Calculated properties

Compound  Functional  Remark  Result
substitutional I on the S site in freestanding 2H-WS2 monolayer  HSE06  not checked against measurements  formation enthalpy of the neutral defect relative to solid I and α-S 2.89 eV
nickel atom replacing selenium in a free-standing 1T-PtSe2 monolayer  HSE06  depends on the cell's size; a hybrid suits the metal reservoir poorly; a lower bound, as the guest's own compounds aren't counted; not checked against measurements  neutral dopant formation energy in Pt-rich conditions with fcc Ni as the dopant reference 1.04 eV; neutral dopant formation energy in Se-rich conditions with fcc Ni as the dopant reference 1.81 eV
substitutional Br on the S site in freestanding 2H-MoS2 monolayer  HSE06  not checked against measurements  formation enthalpy of the neutral defect relative to solid Br and α-S 1.75 eV
Mo_W+V_Se defect complex in free-standing 2H-WSe2 single layer  rev-vdW-DF2  a lower bound, as the guest's own compounds aren't counted; not checked against measurements  formation energy at q = 0 under tungsten-rich conditions with body-centered cubic molybdenum as the Mo source 1.59 eV; formation energy at q = 0 under selenium-rich conditions with body-centered cubic molybdenum as the Mo source 0.85 eV
chlorine atom replacing sulfur in a free-standing 1T-PtS2 monolayer  rev-vdW-DF2  a lower bound, as the guest's own compounds aren't counted; not checked against measurements  energy of formation when neutral, platinum-rich, taking chlorine from Cl2 gas 0.01 eV; energy of formation when neutral, sulfur-rich, taking chlorine from Cl2 gas 0.51 eV
O substitutional at the Sn site of freestanding single-layer SnO  rev-vdW-DF2  the same atoms are lower as another defect; depends on the cell's size; not checked against measurements  formation energy of the neutral defect, referenced to O2 gas and α-Sn 3.46 eV; E^f(q = 0) at the Sn-rich limit 6.08 eV; E^f(q = 0) at the O-rich limit 0.83 eV
Al substitutional at the Ga site of freestanding single-layer GaS  rev-vdW-DF2  a lower bound, as the guest's own compounds aren't counted; not checked against measurements  neutral dopant formation energy in Ga-rich conditions with fcc Al as the dopant reference -0.64 eV; neutral dopant formation energy in S-rich conditions with fcc Al as the dopant reference -1.92 eV
substitutional N at the Zr site in a freestanding β-ZrNCl monolayer  r2SCAN+rVV10  not checked against measurements  formation energy when neutral (from N2 gas and hcp Zr) 10.93 eV
Bi on Se's site in free-standing monolayer 2H-MoSe2  rev-vdW-DF2  not checked against measurements  neutral defect formation energy (solid bismuth and solid selenium references) 2.17 eV
substitutional point defect Re_B in an unsupported h-BN monolayer  r2SCAN+rVV10  depends on the cell's size; a lower bound, as the guest's own compounds aren't counted; not checked against measurements  formation enthalpy of the neutral defect, ΔHf(q = 0), B-rich, Re chemical potential set by hcp Re 8.90 eV; formation enthalpy of the neutral defect, ΔHf(q = 0), N-rich, Re chemical potential set by hcp Re 6.21 eV
Re on Mo's site beside an adatom of H in free-standing monolayer 2H-MoTe2  r2SCAN+rVV10  the same atoms are lower as another defect; a lower bound, as the guest's own compounds aren't counted; not checked against measurements  formation energy of the uncharged defect under molybdenum-rich conditions, with rhenium from hexagonal close-packed rhenium and hydrogen from H2 gas 2.83 eV; formation energy of the uncharged defect under tellurium-rich conditions, with rhenium from hexagonal close-packed rhenium and hydrogen from H2 gas 2.17 eV
C_S point defect in 1L Janus MoSSe (2H), free-standing  HSE06  not checked against measurements  formation energy when neutral (from graphite and α-S) 3.99 eV
CO on Se's site in free-standing monolayer InSe  r2SCAN+rVV10  the same atoms are lower as another defect; a lower bound, as the guest's own compounds aren't counted; not checked against measurements  formation energy of the neutral defect under In-rich conditions, with C from graphite and O from O2 gas 0.67 eV; formation energy of the neutral defect under Se-rich conditions, with C from graphite and O from O2 gas 1.87 eV
O adatom on free-standing penta-PdS2 monolayer  r2SCAN+rVV10  not checked against measurements  E_form (neutral, from O2 gas) -1.07 eV
bromine atom replacing selenium in a free-standing 1T-HfSe2 monolayer  rev-vdW-DF2  depends on the cell's size; a lower bound, as the guest's own compounds aren't counted; not checked against measurements  E_form (neutral, Hf-rich, solid Br reservoir) -1.98 eV; E_form (neutral, Se-rich, solid Br reservoir) -0.07 eV
fluorine atom replacing selenium in a free-standing 1T-ZrSe2 monolayer  r2SCAN+rVV10  depends on the cell's size; a lower bound, as the guest's own compounds aren't counted; not checked against measurements  energy of formation when neutral, zirconium-rich, taking fluorine from F2 gas -4.79 eV; energy of formation when neutral, selenium-rich, taking fluorine from F2 gas -2.55 eV
Ti adatom on free-standing monolayer phosphorene  r2SCAN+rVV10  the same atoms are lower as another defect; not checked against measurements  E_f (q = 0) vs. hcp Ti 1.56 eV
an adatom of H on free-standing monolayer 1T-ZrS2  r2SCAN+rVV10  depends on the cell's size; not checked against measurements  E_form (neutral, from H2 gas) 0.75 eV
Mg on Ga's site in free-standing monolayer GaSe  rev-vdW-DF2  a lower bound, as the guest's own compounds aren't counted; not checked against measurements  formation enthalpy of the neutral defect, ΔHf(q = 0), Ga-rich, Mg chemical potential set by hcp Mg 0.14 eV; formation enthalpy of the neutral defect, ΔHf(q = 0), Se-rich, Mg chemical potential set by hcp Mg -0.92 eV
silver atom replacing tin in a free-standing 1T-SnS2 monolayer  rev-vdW-DF2  not checked against measurements  formation energy when neutral (from fcc Ag and α-Sn) 2.56 eV